crystal, symmetry, system, functional, result
As5 P3, "P3m1, no. 156", "+3% strain along [112̄0], no Poisson relaxation", HISS+SOC, theoretical energy band gap 0.0 eV
MgZnHgO3, P2/m, -, SevenNet-l3i5+D3(BJ) (machine-learned potential), cell volume per atom 12 Å³/atom